Relaxed structures from a DFT study of these cases:
- an O vacancy with added 2 F near the interface of amorphous La2O3 on amorphous SiO2
- an O vacancy near the interface of amorphous La2O3 on amorphous SiO2

They can include metastable forms and reference structures, such as a clean host or a free molecule. Learned potentials proposed many of the starting structures, and made any amorphous part.

A periodic cell (F2La36O123Si35), relaxed in r2SCAN:
196
Lattice="11 0 0 0 11 0 0 0 26.0342" pbc="T T T"
Si 1.356 3.886 0.048
O 4.566 5.758 0.015
La 4.861 10.447 0.069
O 5.709 8.094 0.257
O 0.911 8.184 0.342
La 1.309 0.866 0.478
O 7.38 10.836 0.55
O 9.943 0.435 0.801
La 8.702 2.978 0.772
O 2.717 3.329 0.814
O 0.103 3.295 0.886
La 10.308 6.408 0.898
O 2.978 10.445 1.1
La 2.796 7.019 1.383
O 6.09 3.238 1.5
O 8.764 4.942 2.194
La 7.215 8.96 2.42
O 5.353 10.541 2.424
O 9.47 8.232 2.54
O 0.9 6.093 2.579
La 6.421 5.307 2.732
O 8.569 2.012 2.839
O 1.269 0.929 2.93
O 4.062 5.677 2.918
La 10.023 0.015 3.275
La 2.649 3.782 3.313
La 6.319 1.522 3.392
O 2.77 8.28 3.367
La 3.096 10.592 3.498
O 6.375 7.464 3.973
O 4.029 2.179 4.092
La 0.11 7.505 4.21
La 9.513 3.849 4.292
O 7.898 10.217 4.348
O 6.883 4.026 4.495
O 0.329 9.788 4.838
O 0.921 3.614 4.865
La 3.999 7.099 4.938
O 10.05 1.573 5.046
O 3.532 4.87 5.592
O 6.331 1.409 5.721
O 9.943 5.746 5.651
La 1.194 1.437 5.794
O 1.773 7.28 6.014
La 7.458 8.504 6
O 2.931 10.68 6.029
La 5.29 3.437 6.146
La 8.421 0.954 6.504
La 1.399 5.066 6.725
O 5.285 8.123 6.832
La 1.182 9.309 7.033
O 8.718 3.145 7.479
O 9.211 8.048 7.515
O 7.342 10.199 7.636
O 10.623 0.192 7.732
O 1.507 2.746 7.707
La 4.823 10.435 7.69
La 8.823 5.71 7.853
O 6.235 4.967 8.071
O 4.989 1.961 8.255
O 10.905 5.229 8.601
O 2.823 9.442 8.563
O 2.874 5.333 8.846
La 4.735 6.791 8.976
La 10.52 2.754 9.098
La 6.985 2.962 9.199
La 9.303 9.758 9.161
La 3.173 2.9 9.348
O 5.201 9.16 9.819
O 8.803 1.342 9.925
O 8.622 4.392 10.092
La 1.17 5.964 10.446
F 8.573 7.444 10.482
O 0.286 8.856 10.492
O 1.135 3.593 10.696
La 2.574 9.674 10.765
O 2.681 1.128 10.902
O 5.971 6.499 11.073
O 3.097 7.251 11.103
O 4.132 3.8 11.535
La 6.531 8.716 11.514
O 8.521 9.979 11.471
O 6.487 2.408 11.557
La 8.088 5.429 11.982
La 8.557 1.219 12.166
Si 5.398 3.242 12.397
La 1.999 2.557 12.528
F 5.109 10.781 12.456
O 10.678 6.275 12.619
La 10.233 8.772 12.606
La 4.243 6.133 12.75
O 10.996 1.468 12.953
O 1.548 9.645 13.089
O 8.865 3.452 13.2
O 6.022 4.507 13.161
O 1.936 5.037 13.165
O 8.186 7.604 13.386
O 4.643 2.17 13.455
Si 4.836 0.621 13.82
Si 0.583 5.641 13.811
O 5.666 7.854 13.791
O 9.56 10.682 14.052
O 3.442 0.097 14.369
Si 10.624 0.821 14.409
Si 2.07 10.191 14.489
Si 7.088 7.779 14.564
O 6.186 0.393 14.659
Si 9.458 3.545 14.685
O 10.758 4.543 14.691
O 0.99 6.857 14.876
O 0.981 0.226 15.145
O 9.956 2.085 15.245
O 3.556 6.387 15.412
O 2.508 8.935 15.426
O 7.355 9.146 15.419
O 8.278 4.128 15.662
O 7.278 6.596 15.668
Si 2.243 7.378 15.744
Si 6.751 10.524 15.938
O 5.623 4.703 16.182
Si 7.211 5.138 16.335
Si 4.232 5.408 16.583
O 7.854 0.375 16.746
O 3.082 4.316 16.922
O 5.451 10.291 16.874
O 2.094 7.307 17.359
O 0.965 2.899 17.741
O 7.589 5.181 17.93
O 4.485 6.383 17.855
Si 8.297 1.168 18.077
O 9.903 1.348 18.159
O 7.572 2.611 18.163
Si 2.374 3.558 18.166
Si 3.348 7.417 18.4
Si 5.185 9.899 18.416
O 3.932 8.902 18.484
O 3.413 2.408 18.617
Si 10.754 2.583 18.776
O 9.757 3.861 18.905
Si 8.132 3.971 18.862
O 6.542 9.202 19.008
O 4.815 0.24 19.244
O 7.845 0.4 19.417
O 1.966 4.574 19.37
Si 3.752 1.325 19.769
O 2.889 6.96 19.853
Si 7.59 9.937 20.015
O 2.406 0.558 20.233
O 0.369 2.22 20.24
O 9.034 9.229 20.234
O 7.603 4.084 20.385
Si 2.51 5.551 20.538
O 4.392 2.168 20.998
Si 1.093 1.024 21.078
O 3.837 4.824 21.094
O 0.323 8.229 21.208
O 0.026 10.826 21.155
Si 10.245 9.429 21.322
O 6.775 10.086 21.393
O 1.478 5.95 21.731
Si 4.391 3.531 21.867
Si 7.45 3.823 21.968
Si 1.323 7.499 22.259
O 2.848 8.107 22.258
O 8.017 2.367 22.443
O 5.875 3.861 22.366
O 1.646 1.526 22.513
O 8.151 5.009 22.791
O 9.531 9.423 22.76
Si 6.285 10.084 22.901
O 4.734 9.691 23.135
O 3.497 3.319 23.201
O 6.378 0.561 23.548
Si 3.851 8.365 23.48
O 7.157 9.024 23.75
Si 7.565 1.655 23.846
Si 2.453 2.168 23.77
O 4.881 7.178 23.828
O 0.802 7.771 23.761
Si 8.742 8.703 23.948
O 8.99 7.128 24.008
Si 8.312 5.667 24.261
O 8.798 0.842 24.534
O 1.347 2.962 24.67
O 0.946 10.338 24.747
O 3.366 1.304 24.785
O 7.002 2.722 24.884
O 3.019 8.657 24.854
O 6.868 5.949 24.981
Si 1.31 8.822 24.964
O 9.215 4.878 25.289
Si 5.526 6.819 25.305
O 9.168 9.308 25.381
La 4.865 3.478 25.683
O 1.376 5.461 25.898
Si 8.818 10.839 25.861

A periodic cell (F2La36O123Si35), relaxed in r2SCAN:
196
Lattice="11 0 0 0 11 0 0 0 26.0342" pbc="T T T"
O 4.549 5.782 0.046
Si 1.33 3.865 0.079
La 4.848 10.463 0.051
O 5.7 8.118 0.26
O 0.88 8.16 0.322
La 1.279 0.836 0.492
O 7.358 10.82 0.557
O 9.92 0.401 0.847
La 8.657 2.971 0.791
O 0.072 3.247 0.893
O 2.691 3.322 0.855
La 10.266 6.418 0.94
O 2.967 10.421 1.106
La 2.738 7.019 1.413
O 6.044 3.249 1.545
O 8.716 4.95 2.217
O 5.338 10.558 2.444
La 7.171 8.981 2.454
O 0.82 6.092 2.636
O 9.461 8.298 2.643
La 6.376 5.306 2.79
O 8.535 2.001 2.869
O 1.217 0.851 2.968
O 4.015 5.704 2.955
La 2.647 3.79 3.34
La 9.978 10.994 3.313
O 2.604 8.269 3.427
La 6.284 1.526 3.461
La 3.098 10.584 3.495
O 6.295 7.485 4.011
O 3.959 2.146 4.123
La 9.533 3.852 4.281
La 0.101 7.531 4.303
O 7.806 10.274 4.374
O 6.852 3.995 4.539
O 0.933 3.571 4.893
La 3.898 7.134 5.001
O 0.202 9.814 5.05
O 10.038 1.594 5.078
O 3.495 4.897 5.639
O 9.988 5.685 5.693
La 1.17 1.436 5.802
O 6.204 1.384 5.828
O 2.963 10.522 5.975
La 7.297 8.512 6.051
La 5.258 3.467 6.225
O 1.724 7.324 6.22
La 8.362 0.933 6.492
La 1.342 5.018 6.792
O 5.141 8.1 6.898
La 1.179 9.425 7.143
O 8.659 3.059 7.546
O 8.938 7.955 7.556
O 7.247 10.228 7.713
La 4.726 10.537 7.704
O 10.431 0.171 7.834
O 1.406 2.673 7.765
La 8.756 5.617 7.893
O 6.227 4.951 8.043
O 4.867 1.997 8.334
O 10.861 5.135 8.665
O 2.588 10.485 8.739
O 2.845 5.107 8.875
La 4.717 6.615 8.977
La 10.36 2.607 9.204
La 9.142 9.718 9.161
La 6.927 2.86 9.295
La 3.027 2.787 9.436
O 4.904 9.023 9.825
O 8.587 1.323 10.042
O 8.545 4.376 10.113
O 0.329 8.583 10.306
La 1.061 5.906 10.469
F 8.498 7.385 10.53
La 2.52 9.463 10.724
O 1.075 3.4 10.808
O 3.007 7.124 10.962
O 5.899 6.414 11.07
La 6.449 8.64 11.504
O 8.409 9.912 11.472
O 6.355 2.571 11.606
O 3.931 3.82 11.648
O 3.078 0.922 11.664
La 7.963 5.332 12.034
F 5.424 10.95 12.145
La 8.187 1.061 12.477
Si 5.223 3.283 12.498
La 10.121 8.679 12.533
O 10.547 6.234 12.7
Si 4.15 0.682 12.839
O 10.91 1.39 12.809
La 1.742 2.795 12.815
La 4.164 6.17 12.768
O 1.437 9.388 12.986
O 1.865 5.174 13.136
O 8.795 3.369 13.213
O 5.832 4.541 13.281
O 8.104 7.581 13.325
O 4.53 2.114 13.485
O 5.634 7.819 13.772
Si 0.5 5.654 13.867
O 3.586 10.654 13.93
O 9.716 10.478 14.059
Si 10.691 0.711 14.279
Si 2.108 10.035 14.283
O 6.862 0.451 14.397
O 10.844 4.334 14.582
Si 7.062 7.768 14.565
Si 9.46 3.422 14.667
O 1.187 0.275 14.864
O 0.897 6.749 15.028
O 9.998 1.948 15.155
O 3.532 6.347 15.386
O 2.433 8.859 15.353
O 7.354 9.068 15.47
O 7.307 6.509 15.582
O 8.367 4.081 15.684
Si 6.96 10.628 15.749
Si 2.218 7.324 15.775
O 5.66 4.647 16.165
Si 7.248 5.085 16.316
Si 4.275 5.376 16.541
O 5.586 10.53 16.69
O 8.053 0.257 16.815
O 3.114 4.293 16.868
O 2.163 7.308 17.39
O 0.975 2.979 17.755
O 4.563 6.365 17.787
O 7.616 5.155 17.912
Si 8.385 1.141 18.099
O 7.651 2.591 18.129
O 9.989 1.362 18.229
Si 2.4 3.617 18.154
O 4.081 8.942 18.227
Si 5.285 10.024 18.187
Si 3.491 7.464 18.34
O 3.403 2.464 18.654
Si 10.8 2.626 18.82
Si 8.156 3.952 18.86
O 6.61 9.319 18.858
O 9.78 3.884 18.961
O 4.817 0.278 19.119
O 2.043 4.722 19.291
O 7.904 0.472 19.496
Si 3.777 1.329 19.739
O 3.121 7.044 19.84
Si 7.588 9.975 19.973
O 2.442 0.552 20.236
O 9.027 9.252 20.235
O 0.467 2.286 20.27
O 7.597 4.064 20.38
Si 2.626 5.64 20.484
O 4.429 2.142 20.991
Si 1.135 1.038 21.079
O 3.874 4.806 21.075
O 0.021 10.877 21.139
O 0.346 8.289 21.177
Si 10.247 9.471 21.302
O 6.707 10.021 21.329
O 1.564 6.038 21.65
Si 4.411 3.509 21.854
Si 7.461 3.833 21.969
Si 1.354 7.56 22.217
O 2.864 8.201 22.249
O 5.889 3.841 22.377
O 1.673 1.494 22.539
O 8.065 2.406 22.485
O 8.139 5.037 22.793
O 9.562 9.433 22.759
Si 6.3 10.073 22.863
O 3.511 3.307 23.191
O 4.754 9.719 23.198
O 6.435 0.553 23.49
Si 3.851 8.396 23.493
O 0.821 7.776 23.727
O 7.177 9.009 23.703
Si 2.467 2.168 23.782
O 4.856 7.186 23.84
Si 7.577 1.665 23.856
Si 8.758 8.706 23.933
O 9.006 7.13 24.033
Si 8.298 5.68 24.271
O 8.805 0.875 24.585
O 1.364 2.969 24.685
O 3.377 1.316 24.816
O 0.927 10.331 24.763
O 6.958 2.691 24.912
O 3.006 8.667 24.865
O 6.848 5.967 24.983
Si 1.298 8.811 24.952
O 9.177 4.878 25.317
Si 5.507 6.836 25.318
O 9.155 9.314 25.375
La 4.841 3.495 25.703
Si 8.802 10.833 25.881
O 1.333 5.446 25.965

A periodic cell (F2La36O123Si35, charge -1, net moment 1 μB), relaxed in r2SCAN:
196
Lattice="11 0 0 0 11 0 0 0 26.0342" pbc="T T T"
O 4.504 5.788 0.001
Si 1.28 3.911 0.067
La 4.814 10.461 0.101
O 5.664 8.118 0.254
O 0.847 8.205 0.316
La 1.243 0.886 0.469
O 7.311 10.853 0.53
O 9.872 0.459 0.814
La 8.622 3.011 0.831
O 0.02 3.274 0.853
O 2.635 3.375 0.859
La 10.219 6.468 0.957
O 2.914 10.456 1.099
La 2.713 7.026 1.388
O 5.96 3.265 1.549
O 8.662 4.968 2.214
O 5.294 10.582 2.443
O 9.46 8.326 2.548
La 7.189 9.041 2.477
O 0.785 6.119 2.615
La 6.308 5.369 2.777
O 1.16 0.958 2.865
O 8.442 2.003 2.87
O 3.977 5.729 2.92
La 9.983 0.07 3.272
O 2.61 8.293 3.316
La 2.592 3.866 3.379
La 6.183 1.595 3.45
La 2.983 10.578 3.497
O 6.314 7.514 3.938
O 3.771 2.124 4.224
La 0.127 7.603 4.262
La 9.381 3.977 4.378
O 7.949 10.186 4.427
O 6.77 4 4.48
O 0.504 9.957 4.9
O 10.027 1.67 5.008
O 0.862 3.759 4.951
La 3.974 7.34 5.013
O 9.445 5.995 5.534
O 3.656 5.012 5.633
O 6.261 1.409 5.739
La 1.111 1.508 5.738
O 3.407 9.855 5.85
O 1.689 7.296 5.998
La 7.613 8.317 5.997
La 5.318 3.526 6.276
La 8.386 0.935 6.451
La 1.635 5.075 6.864
O 5.504 7.918 6.904
La 1.452 9.423 7.081
O 8.745 3.146 7.435
O 10.633 0.318 7.642
O 1.555 2.697 7.628
O 9.324 8.038 7.596
O 7.445 10.143 7.596
La 4.994 10.375 7.608
La 8.89 5.736 7.964
O 6.383 4.941 8.06
O 5.141 1.958 8.273
O 0.002 5.126 8.599
O 2.813 10.803 8.553
O 3.061 5.016 8.854
La 10.551 2.683 9.005
La 4.807 6.606 8.956
La 9.416 9.805 9.103
La 7.042 2.951 9.247
La 3.133 2.279 9.348
O 5.062 9.094 9.765
O 8.828 1.319 9.9
O 8.704 4.368 10.127
La 1.407 5.681 10.439
O 0.338 9.069 10.415
F 8.677 7.395 10.48
La 2.678 9.63 10.635
O 1.226 3.32 10.676
O 6.087 6.438 11.071
O 3.191 7.107 11.102
O 2.876 0.932 11.272
La 6.577 8.658 11.414
O 8.531 9.939 11.416
O 4.159 3.701 11.547
O 6.532 2.336 11.573
La 8.179 5.399 12.011
La 8.598 1.159 12.139
Si 5.436 3.178 12.399
F 5.309 10.756 12.416
La 10.32 8.74 12.488
La 2.072 2.485 12.63
O 10.735 6.226 12.592
La 4.33 6.076 12.75
O 0.001 1.416 12.899
O 1.659 9.519 13.018
O 6.077 4.448 13.149
O 1.984 4.985 13.14
O 8.89 3.384 13.211
O 8.256 7.622 13.349
O 4.727 2.115 13.504
O 5.737 7.853 13.747
Si 4.941 0.552 13.778
Si 0.628 5.589 13.783
O 9.65 10.582 14.039
O 3.58 10.95 14.323
Si 10.691 0.751 14.354
Si 2.169 10.109 14.4
Si 7.157 7.766 14.523
O 6.284 0.341 14.646
Si 9.514 3.469 14.677
O 10.81 4.475 14.66
O 1.032 6.78 14.873
O 1.108 0.205 15.02
O 10.031 2.007 15.225
O 3.609 6.348 15.402
O 2.532 8.881 15.41
O 7.397 9.083 15.466
O 7.346 6.527 15.578
O 8.349 4.06 15.68
Si 2.281 7.326 15.723
Si 6.809 10.486 15.937
O 5.674 4.67 16.175
Si 7.271 5.097 16.298
Si 4.283 5.374 16.574
O 7.904 0.344 16.757
O 3.13 4.281 16.915
O 5.494 10.297 16.87
O 2.131 7.254 17.341
O 0.982 2.888 17.729
O 4.526 6.349 17.85
O 7.63 5.177 17.902
Si 8.316 1.161 18.08
O 9.922 1.339 18.181
O 7.598 2.609 18.16
Si 2.387 3.556 18.157
Si 3.384 7.39 18.377
O 3.954 8.881 18.438
Si 5.195 9.894 18.399
O 3.406 2.406 18.649
Si 10.775 2.582 18.772
O 9.782 3.862 18.897
Si 8.158 3.974 18.851
O 6.542 9.202 19.017
O 4.795 0.222 19.235
O 1.956 4.601 19.328
O 7.836 0.413 19.422
Si 3.747 1.309 19.785
O 2.928 6.959 19.84
Si 7.575 9.952 20.025
O 0.394 2.233 20.239
O 9.02 9.246 20.243
O 2.403 0.543 20.259
O 7.634 4.099 20.377
Si 2.503 5.557 20.513
O 4.398 2.143 21.015
Si 1.09 1.033 21.092
O 3.805 4.792 21.07
O 0.305 8.252 21.191
O 0.005 10.849 21.17
Si 10.227 9.448 21.332
O 6.751 10.113 21.393
O 1.466 5.971 21.695
Si 4.384 3.522 21.861
Si 7.446 3.853 21.963
Si 1.306 7.515 22.24
O 2.825 8.133 22.238
O 5.866 3.893 22.326
O 1.632 1.548 22.525
O 7.997 2.402 22.465
O 8.13 5.041 22.796
O 9.509 9.433 22.765
Si 6.25 10.121 22.9
O 4.697 9.724 23.119
O 3.497 3.325 23.2
O 6.335 0.602 23.533
Si 3.816 8.4 23.472
O 0.778 7.777 23.737
O 7.123 9.062 23.746
Si 2.431 2.2 23.783
O 4.843 7.212 23.821
Si 7.517 1.693 23.864
O 8.944 7.155 24.018
Si 8.704 8.729 23.954
Si 8.267 5.692 24.277
O 8.748 0.869 24.538
O 1.334 3.018 24.665
O 0.893 10.353 24.715
O 3.328 1.336 24.809
O 2.973 8.689 24.837
O 6.936 2.747 24.905
Si 1.262 8.84 24.945
O 6.811 5.973 24.969
O 9.154 4.908 25.319
Si 5.474 6.845 25.304
O 9.126 9.339 25.384
La 4.785 3.5 25.725
O 1.278 5.487 25.931
Si 8.757 10.866 25.864

A periodic cell (F2La36O123Si35, charge -1, net moment 1 μB), relaxed in r2SCAN:
196
Lattice="11 0 0 0 11 0 0 0 26.0342" pbc="T T T"
Si 1.357 3.904 0.05
La 4.88 10.442 0.091
O 5.68 8.087 0.248
O 0.921 8.208 0.339
La 1.313 0.884 0.474
O 7.383 10.827 0.557
O 9.948 0.443 0.789
La 8.704 3.002 0.788
O 2.709 3.335 0.818
O 0.102 3.3 0.871
La 10.309 6.443 0.931
O 2.987 10.485 1.087
La 2.813 7.037 1.399
O 6.121 3.244 1.5
O 8.772 4.937 2.235
O 5.362 10.563 2.422
O 9.439 8.207 2.51
La 7.184 8.951 2.519
O 0.888 6.173 2.63
O 8.574 2.007 2.834
La 6.428 5.288 2.796
O 1.252 0.951 2.904
O 4.062 5.64 2.893
La 10.033 0.002 3.261
La 2.614 3.774 3.336
O 2.99 8.327 3.308
La 6.329 1.517 3.399
La 3.096 10.632 3.51
O 6.402 7.412 4.048
O 4.03 2.173 4.056
La 9.473 3.794 4.349
La 10.931 7.46 4.282
O 7.923 10.2 4.361
O 6.859 3.946 4.516
O 0.337 9.748 4.785
O 0.877 3.608 4.895
La 3.992 7.09 4.934
O 10.028 1.53 5.043
O 3.51 4.828 5.568
O 6.296 1.33 5.732
O 9.83 5.732 5.672
La 1.16 1.413 5.865
O 1.741 7.256 5.942
O 2.898 10.723 5.986
La 5.227 3.351 6.157
La 7.44 8.44 6.165
La 8.406 0.889 6.495
La 1.415 5.065 6.737
O 5.181 8.151 6.821
La 1.082 9.247 7.004
O 9.561 8.208 7.407
O 8.705 3.111 7.457
O 10.649 0.282 7.707
O 1.542 2.772 7.727
O 7.364 10.157 7.717
La 4.734 10.439 7.666
La 8.834 5.725 7.883
O 5.999 4.723 8.132
O 4.951 1.854 8.262
O 2.7 9.571 8.536
O 10.925 5.265 8.606
O 2.866 5.362 8.819
La 4.823 6.723 8.916
La 10.532 2.765 9.09
La 6.982 2.873 9.18
La 9.386 9.765 9.169
La 3.219 2.944 9.353
O 5.066 9.207 9.871
O 8.873 1.327 9.961
O 8.597 4.378 10.044
La 1.186 6.004 10.436
O 0.318 8.831 10.511
F 8.74 7.4 10.553
O 1.154 3.612 10.694
La 2.642 9.683 10.746
O 2.726 1.16 10.918
O 6.019 6.485 11.061
O 3.107 7.241 11.127
La 6.557 8.704 11.416
O 4.164 3.816 11.548
O 8.544 9.969 11.475
O 6.514 2.409 11.566
La 8.114 5.416 11.957
La 8.58 1.199 12.18
Si 5.429 3.251 12.404
La 2.019 2.564 12.518
F 5.174 10.794 12.451
O 10.719 6.259 12.633
La 10.261 8.749 12.596
La 4.269 6.144 12.734
O 0.012 1.469 12.956
O 1.576 9.652 13.086
O 8.902 3.451 13.198
O 6.057 4.51 13.173
O 1.98 5.025 13.209
O 8.213 7.585 13.381
O 4.672 2.177 13.462
Si 4.874 0.626 13.809
Si 0.619 5.633 13.827
O 5.688 7.884 13.752
O 9.596 10.672 14.072
O 3.487 0.087 14.361
Si 10.654 0.821 14.412
Si 7.102 7.786 14.533
Si 2.102 10.2 14.479
O 6.22 0.41 14.663
Si 9.485 3.547 14.683
O 10.784 4.544 14.713
O 1.015 6.858 14.891
O 1.024 0.245 15.142
O 9.976 2.085 15.251
O 3.59 6.408 15.417
O 2.528 8.948 15.432
O 7.374 9.144 15.409
O 8.298 4.136 15.654
O 7.263 6.604 15.652
Si 2.27 7.39 15.743
Si 6.776 10.523 15.928
O 5.638 4.696 16.191
Si 7.226 5.146 16.319
Si 4.255 5.419 16.582
O 7.876 0.367 16.752
O 3.095 4.335 16.919
O 5.473 10.292 16.865
O 2.12 7.318 17.361
O 0.988 2.899 17.735
O 7.612 5.195 17.916
O 4.509 6.386 17.861
Si 8.315 1.178 18.071
O 7.596 2.625 18.146
O 9.922 1.353 18.158
Si 2.388 3.577 18.162
Si 3.372 7.425 18.4
Si 5.205 9.913 18.408
O 3.958 8.91 18.489
O 3.433 2.436 18.624
Si 10.773 2.59 18.767
Si 8.156 3.985 18.846
O 9.781 3.873 18.885
O 6.562 9.224 19.008
O 4.827 0.257 19.226
O 7.858 0.429 19.42
O 1.964 4.595 19.36
Si 3.77 1.342 19.766
O 2.907 6.971 19.852
Si 7.604 9.964 20.016
O 2.422 0.577 20.228
O 0.381 2.232 20.235
O 9.049 9.256 20.226
O 7.639 4.091 20.375
Si 2.517 5.563 20.532
O 4.416 2.174 20.998
Si 1.111 1.042 21.077
O 3.842 4.824 21.074
O 0.319 8.237 21.206
O 0.05 10.838 21.155
Si 10.254 9.448 21.322
O 6.788 10.115 21.391
O 1.487 5.964 21.724
Si 4.41 3.544 21.86
Si 7.473 3.831 21.96
O 2.842 8.133 22.243
O 5.896 3.889 22.336
Si 1.325 7.512 22.258
O 8.024 2.371 22.436
O 1.661 1.555 22.506
O 8.179 5.007 22.79
O 9.528 9.449 22.751
Si 6.282 10.113 22.896
O 4.73 9.716 23.101
O 3.518 3.341 23.192
O 6.367 0.591 23.54
Si 3.851 8.393 23.464
O 7.155 9.058 23.748
Si 7.565 1.671 23.847
Si 2.466 2.199 23.769
O 4.883 7.206 23.798
O 0.806 7.779 23.758
Si 8.738 8.724 23.939
O 8.975 7.148 23.965
Si 8.31 5.688 24.257
O 8.786 0.842 24.531
O 1.361 3.005 24.654
O 0.947 10.352 24.724
O 3.373 1.331 24.779
O 3.022 8.68 24.838
O 7.008 2.748 24.875
O 6.854 5.965 24.948
Si 1.315 8.84 24.959
O 9.207 4.922 25.306
Si 5.507 6.824 25.281
O 9.177 9.315 25.37
La 4.865 3.479 25.717
O 1.37 5.481 25.927
Si 8.815 10.841 25.865
O 4.534 5.758 25.993

A periodic cell (F2La36O123Si35, charge -1, net moment 1 μB), relaxed in r2SCAN:
196
Lattice="11 0 0 0 11 0 0 0 26.0342" pbc="T T T"
Si 1.354 3.883 0.041
La 4.866 10.447 0.071
O 5.696 8.093 0.248
O 0.929 8.195 0.335
La 1.303 0.863 0.481
O 7.382 10.81 0.539
O 9.948 0.412 0.798
La 8.708 2.982 0.768
O 2.714 3.321 0.801
O 0.108 3.277 0.877
La 10.311 6.432 0.914
O 2.983 10.463 1.088
La 2.805 7.017 1.392
O 6.09 3.237 1.485
O 8.768 4.939 2.178
La 7.19 8.949 2.433
O 5.355 10.535 2.404
O 9.457 8.234 2.522
O 0.893 6.116 2.583
La 6.424 5.303 2.733
O 8.568 2.001 2.807
O 1.229 0.879 2.908
O 4.065 5.666 2.886
La 2.653 3.758 3.321
La 10.002 10.983 3.278
La 6.309 1.524 3.383
O 2.834 8.293 3.35
La 3.102 10.616 3.504
O 3.995 2.087 3.987
O 6.372 7.437 3.97
La 0.056 7.481 4.247
La 9.513 3.823 4.275
O 7.866 10.197 4.344
O 6.881 4.005 4.473
O 0.906 3.572 4.848
La 3.992 7.092 4.934
O 0.269 9.758 4.873
O 9.998 1.551 5.038
O 3.54 4.82 5.518
O 9.879 5.75 5.587
O 6.3 1.424 5.69
La 1.143 1.375 5.82
O 1.753 7.252 5.992
La 7.465 8.486 6.013
O 2.873 10.671 6.042
La 5.32 3.468 6.186
La 8.371 0.958 6.507
La 1.43 5.014 6.712
O 5.271 8.133 6.789
La 1.117 9.242 7.083
O 8.682 3.131 7.491
O 9.297 8.082 7.479
O 7.316 10.181 7.6
O 10.599 0.253 7.744
O 1.509 2.696 7.695
La 4.791 10.399 7.693
La 8.809 5.702 7.82
O 6.235 4.965 8.004
O 5.024 1.978 8.254
O 10.881 5.139 8.516
O 2.826 9.288 8.524
O 2.875 5.231 8.712
La 4.661 6.821 8.986
La 10.515 2.697 9.068
La 6.974 3.021 9.241
La 9.248 9.784 9.18
La 3.176 2.887 9.338
O 5.197 9.197 9.785
O 8.748 1.372 9.962
O 8.588 4.506 10.089
La 1.07 5.904 10.405
O 0.196 8.891 10.435
O 1.115 3.552 10.667
O 2.967 7.092 10.846
La 2.575 9.615 10.772
O 2.701 1.105 10.902
O 5.917 6.565 11.073
O 4.086 3.838 11.528
O 8.454 9.976 11.481
O 6.521 2.632 11.612
La 6.376 8.791 11.622
La 7.995 5.436 12.025
La 8.489 1.227 12.194
F 5.434 0.136 12.374
Si 5.353 3.38 12.435
La 2.007 2.548 12.509
F 4.077 8.852 12.512
O 10.686 6.291 12.6
La 10.208 8.791 12.593
La 4.153 6.313 12.731
O 10.938 1.535 12.894
O 1.445 9.691 13.039
O 5.911 4.66 13.212
O 1.916 5.033 13.192
O 8.814 3.481 13.252
O 8.253 7.593 13.408
O 4.659 2.291 13.522
Si 4.894 0.726 13.78
Si 0.569 5.672 13.81
O 5.769 7.627 13.972
O 9.58 10.727 14.061
O 3.483 0.109 14.169
Si 10.649 0.875 14.363
Si 2.097 10.236 14.378
Si 7.207 7.731 14.637
O 6.169 0.443 14.719
Si 9.455 3.575 14.714
O 10.714 4.62 14.719
O 0.987 6.914 14.854
O 1.063 0.335 15.042
O 10.009 2.124 15.244
O 3.529 6.439 15.416
O 2.513 9.003 15.358
O 7.4 9.177 15.393
O 8.287 4.094 15.744
Si 2.236 7.455 15.715
O 7.548 6.638 15.801
Si 6.76 10.524 15.942
O 5.678 4.845 16.196
Si 7.283 5.178 16.4
Si 4.258 5.496 16.573
O 7.857 0.376 16.763
O 3.145 4.366 16.941
O 5.47 10.244 16.885
O 2.084 7.424 17.337
O 0.991 2.943 17.719
O 4.477 6.48 17.846
O 7.608 5.178 18.006
Si 8.331 1.167 18.077
O 9.938 1.361 18.127
Si 2.412 3.579 18.149
O 7.595 2.6 18.199
Si 3.324 7.488 18.395
Si 5.207 9.913 18.437
O 3.427 2.397 18.578
O 3.92 8.964 18.559
Si 10.79 2.589 18.754
O 9.782 3.853 18.935
Si 8.157 3.954 18.902
O 6.557 9.207 19.034
O 4.878 0.282 19.24
O 7.918 0.388 19.424
O 2.01 4.554 19.388
Si 3.786 1.346 19.751
O 2.842 6.979 19.825
Si 7.622 9.937 20.024
O 2.459 0.554 20.232
O 0.415 2.201 20.208
O 9.053 9.203 20.245
O 7.617 4.059 20.419
Si 2.533 5.566 20.532
O 4.404 2.222 20.968
Si 1.13 1.012 21.057
O 3.887 4.885 21.092
O 0.067 10.808 21.124
O 0.336 8.211 21.21
Si 10.271 9.421 21.32
O 6.812 10.12 21.4
O 1.5 5.938 21.733
Si 4.4 3.568 21.861
Si 7.456 3.806 21.997
O 2.863 8.098 22.246
Si 1.34 7.486 22.261
O 5.88 3.86 22.395
O 1.653 1.522 22.5
O 8.018 2.346 22.456
O 8.165 4.992 22.806
O 9.562 9.443 22.76
Si 6.301 10.085 22.9
O 4.749 9.684 23.103
O 3.473 3.348 23.168
Si 3.868 8.363 23.467
O 6.374 0.552 23.57
O 7.178 9.018 23.733
Si 2.452 2.182 23.755
O 4.899 7.177 23.811
O 0.823 7.764 23.76
Si 7.568 1.64 23.862
Si 8.764 8.703 23.933
O 9.014 7.128 23.959
Si 8.334 5.677 24.261
O 8.803 0.822 24.535
O 1.343 2.97 24.654
O 0.961 10.338 24.725
O 3.381 1.327 24.759
O 3.037 8.664 24.837
O 7.011 2.717 24.89
O 6.896 5.979 24.982
Si 1.329 8.826 24.957
O 9.238 4.896 25.291
Si 5.532 6.818 25.294
O 9.181 9.29 25.374
La 4.859 3.466 25.687
O 1.373 5.459 25.902
Si 8.823 10.818 25.863
O 4.571 5.749 26.017
